Computed values

| crystal | case | theory | remark | result |
|---|---|---|---|---|
| Si in place of one Ti atom 4.2 Å below the Si-terminated C49-TiSi2(021) surface | axes a < c < b | RPBE on rescaled rev-vdW-DF2 geometries | the same calculation in rev-vdW-DF2 missed its lab check on pure metals; the real surface would probably be partly covered by its own adatoms | formation energy of substitutional Si on the Ti site (referenced to the elemental solids) 4.29 eV |
| substitutional Ni at the Nb site 4.1 Å below the Si-terminated NbSi2(10-12) surface | - | BEEF-vdW on rescaled rev-vdW-DF2 geometries | the same calculation in rev-vdW-DF2 missed its lab check on pure metals | substitution energy relative to bulk Nb and ferromagnetic bulk Ni 2.35 eV |
| O_Al defect 4.3 Å beneath the Al/Rh-terminated (110) surface of RhAl | off-site relaxation of O | RPBE on rescaled rev-vdW-DF2 geometries | the same calculation in rev-vdW-DF2 missed its lab check on pure metals | E_sub (O from H2O(g) − H2(g), Al to Al(s)) 5.50 eV |
| Ge-substituted hexagonal MoSi2(10-11) (one Mo site, 1.2 Å below the Si-terminated surface) | off-site relaxation of Ge | rev-vdW-DF2 | this method missed its lab check on pure metals | formation energy of substitutional Ge on the Mo site (referenced to the elemental solids) 2.03 eV; energy of the impurity at this site relative to the same kind of site 4.6 Å deep (negative means more stable here) -2.48 eV |
| Ta occupying a single Ru vacancy in CsCl-type RuSi, 0.2 Å below the mixed Ru–Si termination of the (110) surface | - | RPBE on rescaled rev-vdW-DF2 geometries | the same calculation in rev-vdW-DF2 missed its lab check on pure metals | formation energy of substitutional Ta on the Ru site (referenced to the elemental solids) 0.95 eV; energy of the impurity at this site relative to the same kind of site 4.2 Å deep (negative means more stable here) -0.98 eV |
| sulfur incorporated at one Si lattice site 1.4 Å beneath the NiSi2(111) surface (Si-terminated) | - | r2SCAN+rVV10 on rescaled rev-vdW-DF2 geometries | the same calculation in rev-vdW-DF2 missed its lab check on pure metals; metastable, as the impurity lies lower away from the site | E_sub (S from H2S(g) − H2(g), Si to Si(s)) 1.74 eV; energy of the impurity at this site relative to the same kind of site 4.6 Å deep (negative means more stable here) 0.17 eV |
| substitutional rhodium on an zirconium site in a-Zr41Si11N48 | averaged over sites | RPBE on r2SCAN geometries | not checked against measurements; a learned potential made the glass | ΔE_sub, reference: bulk Rh, bulk Zr 2.60 eV |
| substitutional N at the Si site 5.4 Å below the Sc-terminated ScSi(010) surface | axes c < a < b, N relaxes off the site | r2SCAN+rVV10 on rescaled rev-vdW-DF2 geometries | the same calculation in rev-vdW-DF2 missed its lab check on pure metals | formation energy of substitutional N at the Si site relative to NH3(g) − 3/2 H2(g) and Si(s) 1.77 eV |